Simulation summary

At the rev-vdW-DF2//r2SCAN+rVV10 level, the reaction H(g) → H(surface) on initially bare Si(111), with adatoms and rest atoms (2×2), after adsorbing 15.6 H per nm² (1.53 nm² cell) (remark: r2SCAN+rVV10 missed its lab check on metals; a rebuilt layer, which a real surface needn't reach) shows an average reaction energy from zero to this coverage of -2.87 eV.

At the r2SCAN+rVV10 level, the reaction O(g) → O(surface) on O-adsorbed TiN(100) (θ = 5.6 O/nm², initially adsorbate-free surface) (0.71 nm² cell) (remark: not checked against measurements; a rebuilt layer, which a real surface needn't reach) shows an average reaction energy from zero to this coverage of -6.31 eV.

According to (RPA+rSE)@PBEsol//r2SCAN+rVV10, the reaction HCl(g) → HCl(surface, split or whole) on HCl-treated amorphous Al₂O₃ (bare before treatment, 2.7 HCl/nm² adsorbed) (1.11 nm² cell) (remark: not checked against measurements; a rebuilt layer, which a real surface needn't reach; one patch of a glass that a learned potential made) has an average reaction energy from zero to this coverage of -1.86 eV.

According to rev-vdW-DF2//r2SCAN+rVV10, the reaction N(g) → N(surface) on Ir(111) slab, initially bare, with N surface coverage of 5.2 atoms per square nanometre (0.76 nm² cell) (remark: r2SCAN+rVV10 missed its lab check) has an average reaction energy from zero to this coverage of -5.27 eV.

At the RPBE//r2SCAN+rVV10 level, the reaction O(surface) + H2S(g) → S(surface) + H2O(g) on initially clean wurtzite-structure ZnO(101̄0) after S-for-O substitution at 4.5 nm⁻² (1.34 nm² cell) (remark: not checked against measurements) shows an average reaction energy from zero to this coverage of -0.94 eV and an average ΔE of reaction over the coverage range from 3.0 per nm² to the present coverage of -0.63 eV.

At the r2SCAN+rVV10 level, the reaction HCl(g) → HCl(surface, split or whole) on hydroxylated α-cristobalite SiO₂(101) with 4.9 single silanols per nm², after adsorption of 1.2 HCl per nm² (1.63 nm² cell) (remark: not checked against measurements) shows an average reaction energy from zero to this coverage of -0.54 eV and an average ΔE of reaction over the coverage range from 0.6 per nm² to the present coverage of -0.60 eV.

At the HSE06//r2SCAN+rVV10 level, the reaction HCl(g) → HCl(surface, split or whole) on initially bare bixbyite Y2O3(111), after adsorbing 3.1 HCl per nm² (1.94 nm² cell) (remark: not checked against measurements; a rebuilt layer, which a real surface needn't reach) shows an average reaction energy from zero to this coverage of -2.57 eV and an average ΔE of reaction over the coverage range from 1.5 per nm² to the present coverage of -2.03 eV.

According to rev-vdW-DF2//r2SCAN+rVV10, the reaction HF(g) → HF(surface, split or whole) on hydroxylated m-HfO₂(1̄11) (2.3 nm⁻² terminal OH, 2.3 nm⁻² bridging OH) with 0.8 nm⁻² adsorbed HF (1.31 nm² cell) (remark: not checked against measurements) has an average reaction energy from zero to this coverage of -1.82 eV.